{"compound": "CsCoO2 (cesium cobalt oxide)", "space_group": "Fdd2", "method": "r²SCAN+U", "mean atomic volume [A^3/atom]": 17.9}
{"compound": "MgTi3O6 (magnesium titanium oxide)", "space_group": "R-3", "method": "DFT (r2SCAN)", "mean atomic volume [A^3/atom]": 10.4}
{"compound": "Ni3MoO6 (nickel molybdenum oxide)", "space_group": "P-1", "method": "r²SCAN+U", "mean atomic volume [A^3/atom]": 10.6}
{"compound": "ScInS2 (scandium indium sulfide)", "space_group": "P21/m", "method": "r²SCAN+rVV10", "mean atomic volume [A^3/atom]": 23.4}